DFT results

[HSE06+D3] CdIn2SiAs4 in I-42m, no. 121: net magnetization = 0.00 μB per atom
[HSE06] Ge(TeO3)2 in P21/c, no. 14: net magnetization = 0.00 μB per atom
[r2SCAN+U] K5V3F14 in P4/mnc, no. 128 (remark: the magnetic order is undecided): net magnetization = 0.00 μB per atom; vs experimental value: saturation moment per atom 0.0977 μB (chiolite type, single crystal, 0 K, bulk magnetization)
[r²SCAN] orthorhombic scandium molybdate: net magnetization = 0.00 μB per atom
[HSE06] PbZn2SnN4 in Pmn21, no. 31: net magnetization = 0.00 μB per atom
[r²SCAN] antiperovskite Ti3TlC: net magnetization = 0.00 μB per atom
[r2SCANh] Dy2SnS5 in Pbam, no. 55 (remark: 4f moments left out): net magnetization = 0.00 μB per atom
[r²SCAN] MgAuIn in F-43m, no. 216: net magnetization = 0.00 μB per atom